Calculated properties

isolated Cu adatom on Al(111) with 25% Zn in the top layer | transition-state theory on PBEsol with r2SCAN+rVV10's prefactor (remark: not checked against measurements; the added element's arrangement is assumed; the prefactor is assumed, and may be tenfold off; only a scale, as the barrier is under 3 kT) | atomic exchange rate per path, adatom with surface atom, at 25 °C 1.7e+12 s⁻¹ | atomic exchange rate per path, adatom with surface atom, at 100 °C 1.9e+12 s⁻¹ | atomic exchange rate per path, adatom with surface atom, at 250 °C 2.2e+12 s⁻¹ | atomic exchange rate per path, adatom with surface atom, at 400 °C 2.3e+12 s⁻¹
one Pt adatom on the Cu(110) surface biaxially compressed by 1.5% | transition-state theory on PBEsol with r2SCAN+rVV10's prefactor (remark: not checked against measurements; the prefactor is assumed, and may be tenfold off) | atomic exchange rate per path, adatom with surface atom, at 25 °C 8.5e+07 s⁻¹ | atomic exchange rate per path, adatom with surface atom, at 100 °C 6.4e+08 s⁻¹ | atomic exchange rate per path, adatom with surface atom, at 250 °C 6.3e+09 s⁻¹ | atomic exchange rate per path, adatom with surface atom, at 400 °C 2.2e+10 s⁻¹